First-principles data

At the PBEsol on HSE06 geometries level, interstitial H in monoclinic HfO2 (P21/c) (charge 0, spin 1/2, about C1 symmetry, nucleus: O with 1 H at 1.80 Å and 3 Hf at 2.07 to 2.15 Å, 1.8 Å from the atom with the most spin) (remark: this charge is never the stable one) shows an isotropic ¹⁷O hyperfine coupling a of -61.8 MHz, an axial ¹⁷O hyperfine coupling b (A∥ = a + 2b) of -21.7 MHz, a quadrupole coupling eQVzz/h of ¹⁷O of 1.18 MHz and a net spin on the atom (in its Voronoi cell) of 0.136 electrons.

At the r2SCAN on HSE06 geometries level, an Os_Si center in low quartz (SiO2) (charge +1, spin 1/2, about C2 symmetry, nucleus: O with 1 Si at 1.67 Å and 1 Os at 1.80 Å, 1.8 Å from the atom with the most spin, mean of 2 alike) (remark: in a test radical the isotropic part was over 25% off the all-electron value) shows an isotropic ¹⁷O hyperfine coupling a of -10.4 MHz and an axial ¹⁷O hyperfine coupling b (A∥ = a + 2b) of -14.1 MHz.